Ba2NbO(PO4)2F in P21 / r2SCAN meta-GGA / volumetric mass density 4.27 g/cm3 / energy above the convex hull of competing phases -10 meV per atom / E_coh per atom 5.96 eV atom⁻¹
Y3Zn2Al3 in Cmcm / r2SCAN meta-GGA / volumetric mass density 4.61 g/cm3 / energy above the convex hull of competing phases 6 meV per atom / E_coh per atom 3.77 eV atom⁻¹ / density of states at the Fermi level 0.46 per eV per atom